Calculated properties

At the r²SCAN level, IrNiSi2 (Pmm2) shows an electrical resistivity at 300 K of 26 μΩ cm.

At the r²SCAN level, Ti2WAl3 (P-3m1) shows an electrical resistivity at 300 K of 25 μΩ cm.